Calculated properties

- bare Pt(111) surface, one impact of a neutral 14.3 eV Xe atom, polar angle of incidence 45°, impact parameters of 1.71 Å and 0.47 Å with respect to two first-layer Pt atoms, surface temperature 0 K, depth counted downward from the top host atom: r2SCAN molecular dynamics (remark: one trajectory, not a mean) kinetic energy of the slab (at 90.2 fs) 1.35 eV, kinetic energy of the slab (at 108.3 fs) 2.46 eV, kinetic energy of the slab (at 116.3 fs) 3.08 eV, kinetic energy of the slab (at 129.1 fs) 4.04 eV, kinetic energy of the slab (at 168.3 fs) 2.74 eV, kinetic energy of the slab (at 206.7 fs) 2.19 eV
- m-HfO2(-111)-supported In_6 cluster (bare support), unreacted adsorbed state: rev-vdW-DF2 (remark: the same calculation in r2SCAN+rVV10 missed its lab check; a larger cell may hold a lower, longer shape; the flat form isn't level) energy of the heaped or upright form less the flat-lying form 0.21 eV
- amorphous InGaZnO4 (a-InGaZnO4), Zn atom (bonded to 4 O; 3.80 Å from the defect) at an O vacancy (charge 0; the missing O was bonded to 2 Ga and 1 Zn; nearest metals Ga at 1.6 Å, Ga at 1.6 Å, Zn at 2.0 Å, Zn at 3.8 Å and In at 3.8 Å): r2SCAN (remark: such values missed their lab check; a learned potential made the glass) quadrupole coupling C_Q of ⁶⁷Zn -24.3 MHz, field-gradient asymmetry η 0.88
- pristine (0001) facet of α-phase Al2O3, Cl atom (bonded to Al of the surface) of reacted SiCl4 (split into Cl3Si (on Al and O) and Cl (on Al)), coverage = 0.73/nm2: PBEsol ΔSCF on r2SCAN+rVV10 geometries (remark: its lab check passed, but had no case like this; other products may be lower) core-level Cl 2p3/2 binding energy (from the vacuum level of the adsorbate-free surface, calibrated to one measured line) 202.94 eV
- the gas-phase reaction TiCpCl3 → TiCpCl2 + Cl: a collision-limit estimate on PBE0-D3(BJ) with Lindemann falloff (remark: not checked against measurements) log10 of an upper bound on the rate constant in s⁻¹ (300 °C, in 100 Pa of N2) -14.6
- Rh (Fm-3m), free-standing 0.98 nm diameter [100] nanowire, 21 atoms per repeat: r2SCAN share of the bulk's bonds lost in the ideal cut (bonds of up to 3.23 Å) 27 %, share of undercoordinated atoms in the ideal cut 76 %
- surface reaction HCOOH_ads → HCO_ads + OH_ads on Mo(110) with a F precoverage of 7.1 × 10¹⁴ atoms/cm², 1.12 nm² surface supercell: r2SCAN+rVV10//rev-vdW-DF2 (remark: the same calculation in rev-vdW-DF2 missed its lab check on clean surfaces' barriers; the barrier may be too high, as the path starts above the reactants' lowest state; the layer rearranges into a higher form than its reference, and a lower one may exist; any barrier to entering the layer is left out) energy of the transition state relative to the gas-phase reactant -1.28 eV
- wurtzite gallium(III) nitride (P63mc, No. 186), substitutional boron impurity at the nitrogen site (B(N)), defect charge +4, off-center B resembling an interstitial next to a vacancy, scattering by free carriers excluded, 1e20 defects per cm³: r2SCAN + T-matrix and Boltzmann transport (remark: this method missed its lab check on dopants that give free carriers; rough, as a distortion around the defect is nearly unstable) mean phonon-defect scattering rate from the mass change alone (1 THz) 9.2e-05 ns⁻¹, mean phonon-defect scattering rate from the mass change alone (1.5 THz) 0.00045 ns⁻¹, mean phonon-defect scattering rate from the mass change alone (2 THz) 0.0014 ns⁻¹, mean phonon-defect scattering rate from the mass change alone (3 THz) 0.0069 ns⁻¹, mean phonon-defect scattering rate from the mass change alone (4 THz) 0.026 ns⁻¹, mean phonon-defect scattering rate from the mass change alone (6 THz) 0.044 ns⁻¹
- adatom of O on free-standing puckered monolayer SnSe: HSE06 (remark: the same atoms are lower as another defect; a charge between them is left out, and may be lower; an unsure charge correction; such values missed their lab check) transition level above valence band (+2/0) -0.08 eV, transition level below conduction band (+2/0) 1.68 eV, transition level relative to the vacuum level (+2/0) -4.85 eV
- amorphous indium gallium zinc oxide with an atomic ratio of In:Ga:Zn = 3:1:1, Zn atom (bonded to 4 O; 3.14 Å from the defect) at interstitial H (charge -1; as a hydroxyl; nearest metals In at 2.7 Å, In at 2.8 Å, In at 2.9 Å, Ga at 2.9 Å and Zn at 3.1 Å): LAK on r2SCAN geometries (remark: such values missed their lab check; a learned potential made the glass; it may ionize in a larger cell; metals trap two of the electrons, and in HSE06 such forms are almost never as stable as charge +1; includes a lasting rearrangement of the glass) quadrupole coupling C_Q of ⁶⁷Zn 31.7 MHz
- Pca2₁ ZrO2 with 6.25% Gd on cation sites, compensated by vacancies on 1.56% of O sites, (001)-oriented film at 0% epitaxial strain, biaxial, one Zr30Gd2O63 special quasirandom structure, uniform switching through the t-phase: PBEsol (remark: the same calculation in r2SCAN+rVV10 missed its lab check; real films switch at far lower fields) intrinsic coercive field from the path's steepest slope (forward) 6.2 MV/cm, intrinsic coercive field from the path's steepest slope (backward) 4.9 MV/cm
- OH-terminated amorphous SiO2 (4.1 OH nm⁻²), reaction O-[C4H12NSi]* + HfCpCl3 → O-Hf(C5H5)Cl2* + [C4H12NSi]Cl (HfCpCl3 = trichloro(cyclopentadienyl)hafnium) at a full inhibitor layer of bis(dimethylamino)dimethylsilane (bound by SiMe2(NMe2)2 + H* → SiC4H12N* + C2H7N; 2.1 per nm²), in-plane cell area 1.45 nm², pressure of the gas 10 Pa: transition-state theory on rev-vdW-DF2//r2SCAN+rVV10 (remark: not checked against measurements; one patch of a glass that a learned potential made; the slab has a lower form; with estimated vibrations) log10 of the rate constant of the reaction from the adsorbed state in s⁻¹ (250 °C) -11.8
- V_O with added Se near the a-SiO2/a-InGaZnO4 interface (model 2), 1.2 Å from interface 1 on the amorphous InGaZnO4 side: HSE06 (remark: one site in one model; a metastable level; includes a wider rearrangement of the stack; this method missed its lab check) transition level above valence band of amorphous InGaZnO4 (+1/0) 1.24 eV
- gas-phase protolytic ligand exchange between IrF6 and (CH3)3CNH2 forming Ir((CH3)3CNH)F5 and HF: ωB97X-D3(BJ) (remark: spin-contaminated) Ir-N distance (new bond in the first product) 1.94 Å, Ir-N Mayer bond order (new bond in the first product) 0.91, Hirshfeld charge on the Ir in the first product 0.68 e
- threefold-coordinated Ga with a dangling bond, bonded to two As and one O, near the interface of Al2O3 on the cation-terminated In0.5Ga0.5As(001) surface, 0.5 Å into the In0.5Ga0.5As from interface 1, the upper cation-terminated (001) face of In0.5Ga0.5As against Al2O3, total charge -1, reaction: Ga-H + H in a bond of the channel → bare Ga + H2: r2SCAN (remark: one path at one site in one model; the bonds that change differ from those named; not checked against measurements) forward barrier 0.38 eV, reverse barrier 0.27 eV, reaction energy (final less initial state) 0.11 eV
- gaseous RuFCl3⁺, doublet, cation of: trichlorofluororuthenium: ωB97M-V//ωB97X-D3(BJ) electronic energy of the quartet relative to the doublet 0.29 eV
- the gas-phase dissociation TaCl5(thf)⁺ → TaCl5⁺ + THF, thf: tetrahydrofuran: ωB97M-V//ωB97X-D3(BJ) (remark: not checked against measurements) dissociation energy at 0 K 1.97 eV
- bare Ru(0001) surface, reaction MoCl5 → MoCl4* + Cl* at a full inhibitor layer of 3-hexyne (bound by hexyne → C6H9* + ½ H2; 3.2 per nm²), 1.57 nm² surface unit cell: r2SCAN+rVV10 (remark: an unconfirmed saddle) Bader charge of the reacting Ru atom at the transition state 0.21 e, Bader charge of the reacting Mo atom at the transition state 1.82 e, Bader charge of the reacting Cl atom at the transition state -0.63 e
- tungsten disilicide (I4/mmm, No. 139), cleavage fracture on (100) planes, C11b phase, stepped cut in a 3.21 Å × 15.60 Å simulation cell: PBEsol on rescaled r2SCAN geometries (remark: not checked against measurements) relaxed work of separation (both faces together, for the lowest structure found in r2SCAN) 5.61 J/m²
- cubic boron arsenide, substitutional indium impurity at the boron site (In(B)), defect conc. 1E20/cm³, charge 0: HSE06 (partly with r2SCAN force constants) + T-matrix and Boltzmann transport (remark: the same calculation in r2SCAN missed its lab check; from a small supercell, whose images affect the defect strongly) reduction of the lattice thermal conductivity at 300 K 92 %, added thermal resistivity at 300 K 6.6 m K/kW
- a-Si3N4 slab terminated by NH2 (4.3 nm⁻²) and NH (4.3 nm⁻²), reaction [C7H5O2]* + MoO2Cl2 → Cl* + [C7H5O2]MoO2Cl at a full inhibitor layer of benzoic acid (bound by PhCOOH + NH2* → C7H5O2* + NH3; 4.3 per nm²), in-plane cell area 1.16 nm², pressure of the gas 10 Pa: transition-state theory on r2SCAN+rVV10 (remark: not checked against measurements; a higher saddle may lie on the way; its edge-sharing tetrahedra may be unusually reactive; one patch of a glass that a learned potential made; the slab has a lower form; with estimated vibrations) log10 of the prefactor of the reaction from the adsorbed state in s⁻¹ (400 °C) 12.4, log10 of the rate constant of the reaction from the adsorbed state in s⁻¹ (400 °C) -7.3
- elementary step CHNH2* → CNH2* + H* at the Al/Sc-terminated (111) surface of Al3Sc: optB88-vdW//rev-vdW-DF2 (remark: not checked against measurements) reaction energy (each species adsorbed separately) 0.42 eV
- Si0.75Ge0.25(001) 2×1 surface with spectator H adatoms away from the reaction site, its in-plane lattice fixed to that of Si (−1.0% strain), reaction B2H6(g) → BH3* + BH3(g) (dissociative adsorption) at the two atoms of one dimer (bare Ge and bare Ge), surface cell area 2.36 nm²: r2SCAN+rVV10 (remark: one random arrangement of the alloy) zero-point correction to the adsorption energy before reaction 0.03 eV, zero-point correction to the reaction energy (from the separated reactants to the separated products) -0.20 eV
- amorphous In2O3 (a-In2O3), O atom (bonded to 4 In; 2.73 Å from the defect) at interstitial H (charge +1; as a hydroxyl; nearest metals In at 2.5 Å, In at 2.5 Å, In at 2.7 Å, In at 2.8 Å and In at 2.9 Å): r2SCAN (remark: such values missed their lab check; a learned potential made the glass) quadrupole coupling C_Q of ¹⁷O -2.92 MHz, field-gradient asymmetry η 0.54